clean Cu(111) surface, isopropoxodimethylaluminium adsorbed on a full inhibitor layer of acetylacetone (enol) (bound by Hacac → C5H7O2* + ½ H2; 2.7 per nm²), in-plane cell area 1.48 nm²; transition-state theory on rev-vdW-DF2//r2SCAN+rVV10 (remark: not checked against measurements; the inhibitors move aside, over an unknown barrier; with estimated vibrations); log10 of the rate constant of molecular desorption in s⁻¹ (150 °C) 5.5; log10 of the rate constant of molecular desorption in s⁻¹ (250 °C) 8.1; log10 of the rate constant of molecular desorption in s⁻¹ (350 °C) 9.8
hydroxylated monoclinic ZrO2(-111), with 4.5 bridging OH per nm², reaction O-H* + MoCl5 → O-MoCl4* + HCl at a full inhibitor layer of ethanol (bound by EtOH + OH* → C2H5O* + H2O; 4.5 per nm²), less one molecule per cell,, 1.33 nm² cell; r2SCAN+rVV10; Bader charge of the reacting O atom at the transition state -1.10 e; Bader charge of the reacting H atom at the transition state 0.64 e; Bader charge of the reacting Mo atom at the transition state 2.20 e; Bader charge of the reacting Cl atom at the transition state -0.70 e